DFT results

Ta2Ru3Si2 in No. 160 / r²SCAN shifted to the HSE06 gap / refractive index at 589 nm (E ⊥ c): 5.93 / refractive index n in the crystallographic c direction at λ = 589 nm: 5.68
gallium tribromide in No. 14 / r²SCAN+rVV10 shifted to the HSE06 gap / b-axis refractive index at 589 nm: 1.92 / refractive index n for 589 nm light polarised at 6° to the c axis: 1.93 / refractive index nearly perpendicular to (100) at a wavelength of 589 nm: 1.94
Li2U4W4O25 in No. 15 / r²SCAN shifted to the HSE06 gap / refractive index n for 589 nm light polarised at 14° to the c axis: 2.10 / index of refraction at 23° to the a-axis for a wavelength of 589 nm: 2.13 / b-axis refractive index at 589 nm: 2.17
Sr2TbPaP4 in No. 10 / r²SCAN+rVV10 shifted to the HSE06 gap / index of refraction at 589 nm for light polarized perpendicular to the ab-plane: 3.22 / b-axis refractive index at 589 nm: 3.65 / refractive index along the a axis at 589 nm: 3.81
Ba2Sm2Fe4O11 in No. 65 / r²SCAN+U shifted to the HSE06 gap / refractive index along the a axis at 589 nm: 2.28 / b-axis refractive index at 589 nm: 2.27 / refractive index n in the crystallographic c direction at λ = 589 nm: 2.30
Ca3Ti2Si4O14 in No. 15 / r²SCAN+U shifted to the HSE06 gap / refractive index nearly perpendicular to (100) at a wavelength of 589 nm: 1.75 / b-axis refractive index at 589 nm: 1.77 / refractive index n for 589 nm light polarised at 9° to the c axis: 1.85
NaLi2US4 in No. 119 / r²SCAN shifted to the HSE06 gap / refractive index at 589 nm (E ⊥ c): 2.63 / refractive index n in the crystallographic c direction at λ = 589 nm: 2.74
NASICON-type CaHf4(PO4)6 / r²SCAN shifted to the HSE06 gap / refractive index at 589 nm (E ⊥ c): 1.65 / refractive index n in the crystallographic c direction at λ = 589 nm: 1.66
tin monosulfide in No. 83 / r²SCAN+rVV10 shifted to the HSE06 gap / refractive index at 589 nm (E ⊥ c): 3.64 / refractive index n in the crystallographic c direction at λ = 589 nm: 3.18; vs measured: SnS (orthorhombic): refractive index 3.6 (single crystal, infrared, extrapolated to zero wavelength, excluding lattice and free-carrier parts, infrared reflection)
silicon monotelluride in No. 36 / r²SCAN+rVV10 shifted to the HSE06 gap / refractive index along the a axis at 589 nm: 3.73 / b-axis refractive index at 589 nm: 3.78 / refractive index n in the crystallographic c direction at λ = 589 nm: 2.52
C3H2KN5O5 in P21/c / r²SCAN+rVV10 shifted to the HSE06 gap / b-axis refractive index at 589 nm: 1.72 / index of refraction at 11° to the a-axis for a wavelength of 589 nm: 1.90 / refractive index n for 589 nm light polarised at 23° to the c axis: 1.98
LiBiP2O7 in P21 / r²SCAN shifted to the HSE06 gap + SOC / refractive index n for 589 nm light polarised at 32° to the c axis: 1.78 / index of refraction at 11° to the a-axis for a wavelength of 589 nm: 1.82 / b-axis refractive index at 589 nm: 1.83
C4H6AgN3O3S in No. 2 / r²SCAN+rVV10 shifted to the HSE06 gap / index of refraction at 54° to the a-axis for a wavelength of 589 nm: 1.60 / refractive index n for 589 nm light polarised at 16° to the c axis: 1.91 / real part of the refractive index at 589 nm with the electric field 23° off the b axis: 1.94
Sr5Zr3F22 in No. 18 / r²SCAN shifted to the HSE06 gap / refractive index along the a axis at 589 nm: 1.56 / b-axis refractive index at 589 nm: 1.54 / refractive index n in the crystallographic c direction at λ = 589 nm: 1.53
Na3NpF7 in No. 8 / r²SCAN shifted to the HSE06 gap / index of refraction at 20° to the a-axis for a wavelength of 589 nm: 1.42 / refractive index n for 589 nm light polarised at 56° to the c axis: 1.43 / b-axis refractive index at 589 nm: 1.44
TlSnHF6 in P1 / r²SCAN shifted to the HSE06 gap / real part of the refractive index at 589 nm with the electric field 50° off the b axis: 1.56 / real part of the refractive index at 589 nm with the electric field 46° off the b axis: 1.57 / index of refraction at 44° to the a-axis for a wavelength of 589 nm: 1.59
C7H5NSSe in No. 14 / r²SCAN+rVV10 shifted to the HSE06 gap / index of refraction at 589 nm for light polarized perpendicular to the ab-plane: 1.83 / b-axis refractive index at 589 nm: 2.30 / refractive index along the a axis at 589 nm: 2.38
Li3ClF2 in No. 71 / r²SCAN shifted to the HSE06 gap / refractive index along the a axis at 589 nm: 1.57 / b-axis refractive index at 589 nm: 1.56 / refractive index n in the crystallographic c direction at λ = 589 nm: 1.54
Na2Ca2OsO6 in No. 12 / r²SCAN shifted to the HSE06 gap / b-axis refractive index at 589 nm: 1.23 / index of refraction at 16° to the a-axis for a wavelength of 589 nm: 1.86 / refractive index n for 589 nm light polarised at 34° to the c axis: 2.06
CaYCr2O8 in No. 22 / r²SCAN+U shifted to the HSE06 gap / refractive index along the a axis at 589 nm: 1.21 / b-axis refractive index at 589 nm: 1.11 / refractive index n in the crystallographic c direction at λ = 589 nm: 0.44
PaOTeBr in No. 160 / r²SCAN shifted to the HSE06 gap + SOC / refractive index at 589 nm (E ⊥ c): 2.93 / refractive index n in the crystallographic c direction at λ = 589 nm: 3.27
RbLiNp2S4 in No. 63 / r²SCAN shifted to the HSE06 gap / refractive index along the a axis at 589 nm: 2.74 / b-axis refractive index at 589 nm: 2.63 / refractive index n in the crystallographic c direction at λ = 589 nm: 2.61
Li2PbPuS4 in No. 10 / r²SCAN shifted to the HSE06 gap / refractive index n for 589 nm light polarised at 54° to the c axis: 2.59 / b-axis refractive index at 589 nm: 2.84 / index of refraction at 33° to the a-axis for a wavelength of 589 nm: 2.91
TlSrTiBr6 in No. 9 / r²SCAN+U+rVV10 shifted to the HSE06 gap / refractive index n for 589 nm light polarised at 18° to the c axis: 2.06 / index of refraction at 19° to the a-axis for a wavelength of 589 nm: 2.11 / b-axis refractive index at 589 nm: 2.12
C16H11ClN2O4 in No. 2 / r²SCAN+rVV10 shifted to the HSE06 gap / index of refraction at 6° to the a-axis for a wavelength of 589 nm: 1.55 / real part of the refractive index at 589 nm with the electric field 49° off the b axis: 2.01 / refractive index n for 589 nm light polarised at 32° to the c axis: 2.28
AgRuVO6 in No. 15 / r²SCAN shifted to the HSE06 gap / index of refraction at 32° to the a-axis for a wavelength of 589 nm: 3.02 / refractive index n for 589 nm light polarised at 31° to the c axis: 3.21 / b-axis refractive index at 589 nm: 4.42
Li2BeSiS4 in No. 82 / r²SCAN shifted to the HSE06 gap / refractive index at 589 nm (E ⊥ c): 2.17 / refractive index n in the crystallographic c direction at λ = 589 nm: 2.19
HgF in I4/mmm / r²SCAN+rVV10 shifted to the HSE06 gap / refractive index at 589 nm (E ⊥ c): 2.08 / refractive index n in the crystallographic c direction at λ = 589 nm: 2.54
SnTe in Pnma / r²SCAN+rVV10 shifted to the HSE06 gap / refractive index along the a axis at 589 nm: 5.33 / b-axis refractive index at 589 nm: 6.05 / refractive index n in the crystallographic c direction at λ = 589 nm: 5.83; vs measured: SnTe (Fm-3m): refractive index 6.5; SnTe (rock salt, Fm-3m): refractive index 6.5 (300 K)
C28H16Cu2FeN12 in P-1 / r²SCAN+rVV10 shifted to the HSE06 gap / real part of the refractive index at 589 nm with the electric field 24° off the b axis: 1.76 / index of refraction at 10° to the a-axis for a wavelength of 589 nm: 2.00 / refractive index n for 589 nm light polarised at 37° to the c axis: 2.17
Cu2GaCrO4 in No. 164 / r²SCAN+U shifted to the HSE06 gap / refractive index at 589 nm (E ⊥ c): 2.50 / refractive index n in the crystallographic c direction at λ = 589 nm: 2.22
Bi3GaO6 in No. 36 / r²SCAN shifted to the HSE06 gap / refractive index along the a axis at 589 nm: 2.44 / b-axis refractive index at 589 nm: 2.39 / refractive index n in the crystallographic c direction at λ = 589 nm: 2.42